Computed values

Crystal & Space group & Method & Energy of mixing from MgGa2O4 and MgIn2O4 in the Fd-3m structure [meV/atom] \\
\hline
Mg2InGa3O8 & R-3m & PBE & 22.23 \\